formula & case & functional & remark & shift of the vacuum level from the unmodified surface (against the potential deep in the slab) [eV] \\
\hline
initially bare tetragonal SrTiO3(001), TiO2-ended, after replacing 2.5 O per nm² by S & in-plane supercell area: 1.21 nm2 & HSE06//r2SCAN+rVV10 & a rebuilt layer, which a real surface needn't reach & -0.10 \\